Computed values

At the r2SCAN+rVV10 level, the reaction Si-CH3 + NH3 → Si-NH2 + CH4 of one molecule with one Si-CH3 bond in carbon-doped oxide (SiCOH) with one CH3 per Si (amorphous Si₂₂C₂₂O₃₃H₆₆ model) (molecule alongside one representative 1.84 Å linkage but not yet reacted, for attack on Si (linked to 3 O, 1 C) with C leaving (linked to 3 H, 1 Si, at 109°/111°/113° to the bond)) (remark: the glass is a bond-switching model; other bonds change too) shows a Si–C distance for the scissile bond (attacked to departing atom) of 1.85 angstrom, a Si(attacked)–N(molecule) distance of 3.78 angstrom, an interatomic distance between the reacting molecule's N and the migrating H of 1.02 angstrom and an interatomic distance between the departing C and the migrating H of 4.02 angstrom.
At the r2SCAN+rVV10 level, the reaction Si-CH3 + NH3 → Si-NH2 + CH4 of one molecule with one Si-CH3 bond in hydrogenated a-SiC containing 42 atom % H (Si₄₀C₄₄H₆₀ supercell) (at one 1.89 Å bond picked as typical, with the attacked Si bonded to 4 C, and the leaving C to 3 H and 1 Si at angles of 104°, 109° and 122° to the bond, with the molecule beside it, before it reacts) (remark: the glass is a bond-switching model) shows a Si–C distance for the scissile bond (attacked to departing atom) of 1.89 angstrom, a Si(attacked)–N(molecule) distance of 5.10 angstrom, an interatomic distance between the reacting molecule's N and the migrating H of 1.02 angstrom and an interatomic distance between the departing C and the migrating H of 3.65 angstrom.
At the r2SCAN+rVV10 level, the reaction Si-C + HCl → Si-Cl + H-C of one molecule with one Si-C bond in a-SiCN:H with 39 at.% H (modeled as Si₃₆N₂₂C₂₈H₅₄) (at one 1.89 Å bond picked for a low transition state and for a low product, with the attacked Si bonded to 1 H, 1 N and 2 C, and the leaving C to 1 H and 3 Si at angles of 90°, 110° and 146° to the bond, in the product) (remark: the glass is a bond-switching model) shows a Si–C distance for the scissile bond (attacked to departing atom) of 3.84 angstrom, a Si(attacked)–Cl(molecule) distance of 2.09 angstrom, an interatomic distance between the reacting molecule's Cl and the migrating H of 3.87 angstrom and an interatomic distance between the departing C and the migrating H of 1.10 angstrom.
At the r2SCAN+rVV10 level, the reaction Si-CH3 + HF → Si-F + CH4 of one molecule with one Si-CH3 bond in low-k organosilicate glass (SiCOH) with a 2:3 CH3:Si ratio (Si₂₇C₁₈O₄₅H₅₄ supercell) (molecule alongside one representative 1.83 Å linkage but not yet reacted, for attack on Si (linked to 3 O, 1 C) with C leaving (linked to 3 H, 1 Si, at 108°/111°/113° to the bond)) (remark: the glass is a bond-switching model) shows a Si–C distance for the scissile bond (attacked to departing atom) of 1.83 angstrom, a Si(attacked)–F(molecule) distance of 4.08 angstrom, an interatomic distance between the reacting molecule's F and the migrating H of 0.95 angstrom and an interatomic distance between the departing C and the migrating H of 5.17 angstrom.
According to r2SCAN+rVV10, the reaction Si-C + NH3 → Si-NH2 + H-C of one molecule with one Si-C bond in hydrogen-free a-SiOC containing 9 at.% carbon (Si₄₂C₁₀O₆₄ cell) (at one 1.89 Å bond picked as typical, with the attacked Si bonded to 3 O and 1 C, and the leaving C to 4 Si at angles of 107°, 114° and 117° to the bond, with the molecule beside it, before it reacts) (remark: the glass is a bond-switching model; other bonds change too) has a Si–C distance for the scissile bond (attacked to departing atom) of 1.87 angstrom, a Si(attacked)–N(molecule) distance of 3.08 angstrom, an interatomic distance between the reacting molecule's N and the migrating H of 1.02 angstrom and an interatomic distance between the departing C and the migrating H of 3.30 angstrom.
According to r2SCAN+rVV10, the reaction Si-C + H2 → Si-H + H-C of one molecule with one Si-C bond in SiOCN (amorphous, 11 at% H, model formula Si₄₀O₄₀N₁₈C₁₀H₁₄) (at one 1.84 Å bond picked as typical, with the attacked Si bonded to 1 O, 2 N and 1 C, and the leaving C to 2 H and 2 Si at angles of 106°, 113° and 114° to the bond, in the product) (remark: the glass is a bond-switching model) has a Si–C distance for the scissile bond (attacked to departing atom) of 2.77 angstrom, a distance between the attacked Si and the attacking H of the molecule of 1.46 angstrom, a r(attacking H···transferred H) of 2.28 angstrom and an interatomic distance between the departing C and the migrating H of 1.08 angstrom.